Simulation summary

Within r2SCAN+rVV10, Y8P3I8 in R-3m, #166 is found to have a volumetric mass density of 5.01 g/cm³, a formation energy with respect to competing phases of 26 meV atom⁻¹, a cohesion energy of 4.61 eV atom⁻¹ and a DOS(E_F) of 0.28 per eV per atom.
Within r²SCAN, PdTl5Pb2 in I4/m, #87 is found to have an E_form of -0.05 eV atom⁻¹.
Within a test of r2SCAN+U+rVV10's magnetic order (no splitting calculated), FeBr3 (ferric bromide) in R-3, #148 is found to have a mean altermagnetic spin-splitting energy calculated with the HSE06 hybrid functional of 0.000 eV.
PtSbAs in Pmn2_1, #31 was studied in r2SCAN+rVV10, where its E_form equals -0.51 eV atom⁻¹.